a polar orthorhombic Hf0.5Zr0.5O2(111) thin film (space group Pca2_1) with iridium (111) top and bottom electrodes shorted together (6 cation planes thick, ordered alloy, fcc Ir strained to fit the film, abrupt single-domain model, polarization counted from cubic fluorite, with 1/2 O removed and 1/2 F added for each outermost cation at its top interface, at the top electrode) was studied in LDA on r2SCAN+rVV10 geometries (remark: the same calculation in r2SCAN+rVV10 missed its lab check; includes any change in the interface's bonding), where its electron barrier change ΔΦ_n upon polarization switching (away from the electrode minus toward it) equals -0.21 eV. Within TASK on r2SCAN+rVV10 geometries, a shorted capacitor of wurtzite AlN (0001) between Ru(0001) electrodes (8 cation planes thick, hcp Ru strained to fit the film, abrupt single-domain model, with 1/3 N added for each outermost cation at its top interface, at the top electrode) (remark: the same calculation in r2SCAN+rVV10 missed its lab check; includes any change in the interface's bonding) is found to have an electron barrier change ΔΦ_n upon polarization switching (away from the electrode minus toward it) of -0.48 eV. Within PBEsol on r2SCAN+rVV10 geometries, a short-circuited capacitor of wurtzite Al0.67Sc0.33N (0001) between a Pt(111) bottom electrode and a W(110) top electrode (8 cation planes thick, ordered alloy with zigzag chains of the rarer cation, fcc Pt and bcc W strained to fit the film, abrupt single-domain model, at the top electrode) (remark: the same calculation in r2SCAN+rVV10 missed its lab check; an electrode reconstructed; includes any change in the interface's bonding) is found to have an electron barrier change ΔΦ_n upon polarization switching (away from the electrode minus toward it) of -0.37 eV. a shorted FeCAP made of (001)-oriented Pca21 ZrO2 and W(110) electrodes (8 cation planes thick, bcc W strained to fit the film, abrupt single-domain model, polarization counted from cubic fluorite, with 1/2 O added and 1/2 H added for each outermost cation at its top interface, at the bottom electrode) was studied in TASK on r2SCAN+rVV10 geometries (remark: the same calculation in r2SCAN+rVV10 missed its lab check; includes any change in the interface's bonding), where its electron barrier change ΔΦ_n upon polarization switching (away from the electrode minus toward it) equals -0.39 eV. Within TASK on r2SCAN+rVV10 geometries, a wurtzite-type Al0.67Sc0.33N(0001) capacitor with Ti-terminated TiN(111) electrodes at zero bias (8 cation planes thick, ordered alloy with zigzag chains of the rarer cation, rock-salt TiN strained to fit the film, single domain, with Si in place of all the outermost cations at its top interface, at the top electrode) (remark: the same calculation in r2SCAN+rVV10 missed its lab check; the electrode is strained by up to 5.6%; an interface reacted; carriers spilled into the film in r2SCAN+rVV10, so barriers and fields reflect a pinned band edge, not the interface; includes any change in the interface's bonding) is found to have an electron barrier change ΔΦ_n upon polarization switching (away from the electrode minus toward it) of -2.67 eV. a shorted FeCAP made of (001)-oriented Pca21 Hf0.5Zr0.5O2 and (111)-oriented, titanium-terminated TiN electrodes (8 cation planes thick, ordered alloy, rock-salt TiN strained to fit the film, abrupt single-domain model, polarization counted from cubic fluorite, with Ta in place of the metal of the electrode's first plane at its top interface, at the top electrode) was studied in spin-polarized r2SCAN+rVV10 on geometries relaxed without spin (remark: the same calculation in r2SCAN+rVV10 missed its lab check; includes any change in the interface's bonding), where its electron barrier change ΔΦ_n upon polarization switching (away from the electrode minus toward it) equals -0.35 eV. Within RPBE on r2SCAN+rVV10 geometries, a shorted FeCAP made of (001)-oriented Pca21 HfO2 and Nb(110) electrodes (8-cation-layer film, bcc-Nb strained to the film lattice, abrupt monodomain model, polarization referenced to the cubic fluorite phase) (remark: the same calculation in r2SCAN+rVV10 missed its lab check; includes any change in the interface's bonding) is found to have an electron barrier change ΔΦ_n upon polarization switching (away from the electrode minus toward it) of -0.47 eV. Within RPBE on r2SCAN+rVV10 geometries, the Al(111)/wz-AlN(0001)/Al(111) heterostructure under short-circuit conditions (12 cation layers thick, fcc Al strained to match the film, abrupt interfaces, single domain) (remark: the same calculation in r2SCAN+rVV10 missed its lab check; an electrode reconstructed; includes any change in the interface's bonding) is found to have an electron barrier change ΔΦ_n upon polarization switching (away from the electrode minus toward it) of -0.10 eV. a shorted ferroelectric capacitor with P4mm PbZr0.5Ti0.5O3(001) meeting the terminal Co plane of CoAl(001) at both interfaces (16 cation planes thick, ending in (Zr,Ti)O2 below and PbO above, ordered alloy, CsCl-type CoAl strained to fit the film, abrupt single-domain model, at the bottom electrode) was studied in LDA on r2SCAN+rVV10 geometries (remark: the same calculation in r2SCAN+rVV10 missed its lab check; sensitive to spin; a band edge may be pinned at the Fermi level; a band edge is near the Fermi level in r2SCAN+rVV10, so carriers may spill into the film; includes any change in the interface's bonding), where its electron barrier change ΔΦ_n upon polarization switching (away from the electrode minus toward it) equals 1.09 eV. a shorted FeCAP made of (001)-oriented Pca21 ZrO2 and Mo(110) electrodes (8 cation planes thick, bcc Mo strained to fit the film, abrupt single-domain model, polarization counted from cubic fluorite, with 1 O added for each outermost cation at its top interface, at the top electrode) was studied in LDA on r2SCAN+rVV10 geometries (remark: the same calculation in r2SCAN+rVV10 missed its lab check; includes any change in the interface's bonding), where its electron barrier change ΔΦ_n upon polarization switching (away from the electrode minus toward it) equals 0.19 eV. Within PBEsol with a finer k-mesh on r2SCAN+rVV10 geometries, a shorted capacitor of polar (Pca21) HfO2 (001) between W(110) electrodes (8 cation planes thick, bcc W strained to fit the film, abrupt single-domain model, polarization counted from cubic fluorite, with 1/2 O removed and 1/2 N added for each outermost cation at its top interface, at the bottom electrode) (remark: the same calculation in r2SCAN+rVV10 missed its lab check; includes any change in the interface's bonding) is found to have an electron barrier change ΔΦ_n upon polarization switching (away from the electrode minus toward it) of -0.54 eV. the Mo(110)/wz-Al0.67Sc0.33N(0001)/Mo(110) heterostructure under short-circuit conditions (8 cation planes thick, ordered alloy with zigzag chains of the rarer cation, bcc Mo strained to fit the film, single domain, with Mg in place of all the outermost cations at its top interface, at the bottom electrode) was studied in r2SCAN+rVV10 (remark: this method missed its lab check; an interface reacted; includes any change in the interface's bonding), where its electron barrier change ΔΦ_n upon polarization switching (away from the electrode minus toward it) equals -0.51 eV and its screening length λ_eff equals -0.022 Å. a shorted capacitor of polar (Pca21) Hf0.5Zr0.5O2 (001) between O-ended RuO2(100) electrodes (10 cation planes thick, ordered alloy, rutile RuO2 strained to fit the film, abrupt single-domain model, polarization counted from cubic fluorite) was studied in PBEsol on r2SCAN+rVV10 geometries (remark: the same calculation in r2SCAN+rVV10 missed its lab check; sensitive to spin; includes any change in the interface's bonding), where its electron barrier change ΔΦ_n upon polarization switching (away from the electrode minus toward it) equals 1.47 eV. wurtzite Al0.86B0.14N(0001) sandwiched between short-circuited N-terminated WN(0001) electrodes (t = 8 cation layers, ordered zigzag chains of minority cations, WN (NiAs type) strained to film, monodomain, abrupt interfaces) was studied in PBEsol on r2SCAN+rVV10 geometries (remark: the same calculation in r2SCAN+rVV10 missed its lab check; the electrode is strained by up to 5.5%; an electrode reconstructed; includes any change in the interface's bonding), where its electron barrier change ΔΦ_n upon polarization switching (away from the electrode minus toward it) equals -0.45 eV. Within TASK on r2SCAN+rVV10 geometries, a shorted capacitor of polar (Pca21) ZrO2 (111) between Pd(111) electrodes (6 cation planes thick, fcc Pd strained to fit the film, abrupt single-domain model, polarization counted from cubic fluorite) (remark: the same calculation in r2SCAN+rVV10 missed its lab check; includes any change in the interface's bonding) is found to have an electron barrier change ΔΦ_n upon polarization switching (away from the electrode minus toward it) of 0.16 eV. a wurtzite-type Ga0.67Sc0.33N(0001) capacitor with Zr-terminated ZrN(111) electrodes at zero bias (thickness: 8 cation planes, alloy ordering: zigzag chains of the minority cation, electrodes: B1 ZrN strained to the film, domain state: single) was studied in r2SCAN+rVV10 (remark: this method missed its lab check; an interface reacted; carriers spilled into the film in r2SCAN+rVV10, so barriers and fields reflect a pinned band edge, not the interface; includes any change in the interface's bonding), where its electron barrier change ΔΦ_n upon polarization switching (away from the electrode minus toward it) equals -1.39 eV and its screening length λ_eff equals -0.049 Å.